Relaxed structures from a DFT study of the step Hf(NMe2)4 → Hf(NMe2)3* + NMe2* on bare Ir(111)

They can include metastable forms, forms that only their symmetry keeps from distorting, and reference structures, such as a clean host or a free molecule. Many lattices were held, and may come from another functional. Learned potentials proposed many of the starting structures, and made any amorphous part.

A slab (8 C, 24 H, 1 Hf, 64 Ir and 4 N atoms), relaxed in r2SCAN+rVV10 with the first 32 atoms held:
101
Lattice="10.8437 0 0 -5.4218 9.3909 0 0 0 23" pbc="T T F"
Ir 0 1.565 4.75
Ir 2.711 1.565 4.75
Ir 5.422 1.565 4.75
Ir 8.133 1.565 4.75
Ir -1.355 3.913 4.75
Ir 1.355 3.913 4.75
Ir 4.066 3.913 4.75
Ir 6.777 3.913 4.75
Ir -2.711 6.261 4.75
Ir 0 6.261 4.75
Ir 2.711 6.261 4.75
Ir 5.422 6.261 4.75
Ir -4.066 8.608 4.75
Ir -1.355 8.608 4.75
Ir 1.355 8.608 4.75
Ir 4.066 8.608 4.75
Ir 1.355 0.783 6.963
Ir 4.066 0.783 6.963
Ir 6.777 0.783 6.963
Ir 9.488 0.783 6.963
Ir 0 3.13 6.963
Ir 2.711 3.13 6.963
Ir 5.422 3.13 6.963
Ir 8.133 3.13 6.963
Ir -1.356 5.478 6.963
Ir 1.355 5.478 6.963
Ir 4.066 5.478 6.963
Ir 6.777 5.478 6.963
Ir -2.711 7.826 6.963
Ir 0 7.826 6.963
Ir 2.711 7.826 6.963
Ir 5.422 7.826 6.963
Ir -0.004 0.006 9.134
Ir 2.712 0.002 9.136
Ir 5.427 0.003 9.14
Ir -4.062 7.036 9.14
Ir -1.348 7.024 9.138
Ir 1.36 7.036 9.131
Ir 4.076 7.048 9.137
Ir 8.141 0.011 9.164
Ir -1.355 2.347 9.236
Ir 6.803 2.341 9.179
Ir 1.35 2.356 9.156
Ir 4.067 2.353 9.153
Ir -2.697 4.674 9.18
Ir 0.016 4.663 9.232
Ir 2.713 4.682 9.15
Ir 5.411 4.675 9.176
Ir 2.71 1.505 11.3
Ir 5.405 1.546 11.322
Ir 6.745 3.921 11.334
Ir -2.723 6.301 11.318
Ir 0.005 6.293 11.327
Ir 2.706 6.324 11.29
Ir 5.431 6.266 11.324
Ir -4.069 8.603 11.338
Ir -1.358 8.601 11.327
Ir 1.318 8.601 11.309
Ir 4.099 8.592 11.322
Ir 0.044 1.534 11.394
Ir 4.063 3.935 11.44
Ir 8.071 1.51 11.531
Ir 1.428 3.931 11.48
Ir -1.37 4 11.511
N 2.868 3.938 13.175
H 2.88 1.828 13.507
H 2.749 6.048 13.505
N 7.91 1.221 13.729
Hf -1.031 2.173 13.654
N -1.449 4.257 13.744
H 7.299 4.563 13.813
H -0.107 5.903 13.894
H 1.772 8.615 13.885
H 3.538 8.762 13.878
H 6.515 2.796 13.962
C 3.025 5.121 14.036
H -2.578 6.022 14.019
H 5.828 1.174 14.063
C 2.963 2.775 14.063
H 0.628 4.317 14.108
C 2.615 9.235 14.235
C 6.701 1.79 14.331
C -2.629 4.949 14.263
C -0.269 4.901 14.33
H -4.419 9.203 14.303
H 4.071 5.215 14.353
H 3.931 2.78 14.582
H 2.15 2.795 14.802
H 2.388 5.036 14.926
N 0.002 1.398 15.246
C 0.878 0.248 15.301
H 2.621 9.254 15.335
H 6.797 1.802 15.428
H -2.675 4.841 15.359
H -0.393 5 15.418
H 1.88 0.517 15.676
H -4.944 8.86 15.971
C -0.165 2.018 16.543
H -0.877 2.855 16.495
H 0.784 2.422 16.939
H -0.552 1.307 17.291

A slab (8 C, 24 H, 1 Hf, 64 Ir and 4 N atoms), relaxed in rev-vdW-DF2 with the first 32 atoms held:
101
Lattice="10.8437 0 0 -5.4218 9.3909 0 0 0 23" pbc="T T F"
Ir 0 1.565 4.75
Ir 2.711 1.565 4.75
Ir 5.422 1.565 4.75
Ir 8.133 1.565 4.75
Ir -1.355 3.913 4.75
Ir 1.355 3.913 4.75
Ir 4.066 3.913 4.75
Ir 6.777 3.913 4.75
Ir -2.711 6.261 4.75
Ir 0 6.261 4.75
Ir 2.711 6.261 4.75
Ir 5.422 6.261 4.75
Ir -4.066 8.608 4.75
Ir -1.355 8.608 4.75
Ir 1.355 8.608 4.75
Ir 4.066 8.608 4.75
Ir 1.355 0.783 6.963
Ir 4.066 0.783 6.963
Ir 6.777 0.783 6.963
Ir 9.488 0.783 6.963
Ir 0 3.13 6.963
Ir 2.711 3.13 6.963
Ir 5.422 3.13 6.963
Ir 8.133 3.13 6.963
Ir -1.356 5.478 6.963
Ir 1.355 5.478 6.963
Ir 4.066 5.478 6.963
Ir 6.777 5.478 6.963
Ir -2.711 7.826 6.963
Ir 0 7.826 6.963
Ir 2.711 7.826 6.963
Ir 5.422 7.826 6.963
Ir 1.358 7.037 9.146
Ir -0.004 0.007 9.151
Ir 2.711 0.001 9.151
Ir 5.425 0.003 9.154
Ir 8.139 0.011 9.18
Ir 6.8 2.341 9.194
Ir 1.349 2.356 9.173
Ir 4.066 2.354 9.169
Ir -2.698 4.676 9.194
Ir 0.014 4.665 9.249
Ir 2.712 4.683 9.167
Ir 5.411 4.677 9.193
Ir -4.063 7.038 9.155
Ir -1.349 7.027 9.154
Ir 4.075 7.048 9.151
Ir 9.486 2.347 9.254
Ir 2.709 1.51 11.326
Ir 5.404 1.547 11.35
Ir -2.724 6.3 11.345
Ir 2.706 6.322 11.315
Ir 1.319 8.602 11.336
Ir 0.04 1.54 11.423
Ir 6.749 3.92 11.364
Ir 0.003 6.293 11.356
Ir 5.429 6.268 11.353
Ir -4.07 8.605 11.368
Ir -1.36 8.603 11.356
Ir 4.095 8.595 11.35
Ir 1.422 3.931 11.513
Ir 4.064 3.933 11.465
Ir -1.37 3.998 11.539
Ir 8.072 1.512 11.563
N 2.885 3.942 13.22
H 2.898 1.822 13.544
H 2.775 6.063 13.535
Hf -1.034 2.175 13.702
N 7.907 1.204 13.779
N -1.454 4.267 13.793
H 7.279 4.549 13.852
H -0.133 5.942 13.929
H 1.761 8.59 13.924
H 3.541 8.735 13.907
H 6.505 2.786 14.015
H 5.816 1.15 14.117
C 2.977 2.775 14.11
H 0.632 4.354 14.146
C 3.047 5.131 14.078
H -2.609 6.031 14.057
C -2.648 4.949 14.308
H -4.45 9.173 14.319
C 2.614 9.211 14.277
C 6.695 1.772 14.386
C -0.278 4.931 14.374
H 4.101 5.223 14.4
H 3.949 2.78 14.639
H 2.153 2.792 14.849
H 2.403 5.053 14.976
C 0.86 0.212 15.33
N 0.008 1.387 15.295
H -2.697 4.845 15.413
H 2.626 9.222 15.386
H 6.794 1.783 15.492
H -0.4 5.034 15.471
H 1.879 0.454 15.707
H -4.979 8.819 15.999
C -0.137 1.999 16.603
H -0.827 2.866 16.566
H 0.833 2.37 17.006
H -0.549 1.286 17.35

A slab (8 C, 24 H, 1 Hf, 64 Ir and 4 N atoms), relaxed in PBEsol with the first 32 atoms held:
101
Lattice="10.8437 0 0 -5.4218 9.3909 0 0 0 23" pbc="T T F"
Ir 0 1.565 4.75
Ir 2.711 1.565 4.75
Ir 5.422 1.565 4.75
Ir 8.133 1.565 4.75
Ir -1.355 3.913 4.75
Ir 1.355 3.913 4.75
Ir 4.066 3.913 4.75
Ir 6.777 3.913 4.75
Ir -2.711 6.261 4.75
Ir 0 6.261 4.75
Ir 2.711 6.261 4.75
Ir 5.422 6.261 4.75
Ir -4.066 8.608 4.75
Ir -1.355 8.608 4.75
Ir 1.355 8.608 4.75
Ir 4.066 8.608 4.75
Ir 1.355 0.783 6.963
Ir 4.066 0.783 6.963
Ir 6.777 0.783 6.963
Ir 9.488 0.783 6.963
Ir 0 3.13 6.963
Ir 2.711 3.13 6.963
Ir 5.422 3.13 6.963
Ir 8.133 3.13 6.963
Ir -1.356 5.478 6.963
Ir 1.355 5.478 6.963
Ir 4.066 5.478 6.963
Ir 6.777 5.478 6.963
Ir -2.711 7.826 6.963
Ir 0 7.826 6.963
Ir 2.711 7.826 6.963
Ir 5.422 7.826 6.963
Ir -0.004 0.006 9.123
Ir 2.711 0.002 9.124
Ir 5.425 0.003 9.128
Ir 1.349 2.358 9.145
Ir 4.066 2.354 9.141
Ir 2.71 4.682 9.137
Ir -4.063 7.037 9.127
Ir -1.349 7.026 9.126
Ir 1.359 7.038 9.12
Ir 4.074 7.048 9.125
Ir 8.139 0.013 9.153
Ir 6.802 2.34 9.166
Ir 9.487 2.347 9.217
Ir -2.698 4.675 9.165
Ir 0.012 4.664 9.213
Ir 5.409 4.677 9.16
Ir 2.712 1.501 11.279
Ir 5.405 1.546 11.299
Ir 6.743 3.921 11.311
Ir -2.725 6.3 11.294
Ir 0.005 6.293 11.303
Ir 2.707 6.323 11.269
Ir 5.43 6.265 11.297
Ir -4.069 8.602 11.31
Ir -1.359 8.601 11.298
Ir 1.319 8.599 11.286
Ir 4.099 8.592 11.299
Ir 0.043 1.534 11.367
Ir 1.426 3.927 11.442
Ir 4.061 3.932 11.398
Ir 8.072 1.512 11.49
Ir -1.37 3.999 11.47
N 2.855 3.928 13.117
H 2.873 1.807 13.414
H 2.763 6.047 13.421
Hf -1.039 2.187 13.623
N 7.906 1.225 13.664
N -1.457 4.272 13.67
H 7.282 4.553 13.743
H -0.097 5.91 13.758
H -2.603 6.044 13.846
H 1.755 8.618 13.751
H 3.534 8.76 13.785
H 5.809 1.214 13.916
H 6.547 2.833 13.943
C 2.929 2.763 13.993
H 0.624 4.315 14.049
C 3.001 5.105 13.977
C 2.599 9.237 14.145
C -0.281 4.919 14.245
C -2.633 4.975 14.165
C 6.699 1.791 14.26
H 4.044 5.184 14.337
H -4.524 9.193 14.318
H 3.888 2.763 14.548
H 2.078 2.756 14.707
H 2.32 5.039 14.85
C 0.802 0.27 15.316
N -0.035 1.445 15.254
H -2.662 4.938 15.276
H -0.418 5.067 15.337
H 2.577 9.229 15.254
H 6.756 1.728 15.368
H 1.83 0.517 15.668
H -5.028 8.903 16.021
C -0.148 2.1 16.536
H -0.818 2.982 16.481
H 0.836 2.46 16.914
H -0.564 1.421 17.314
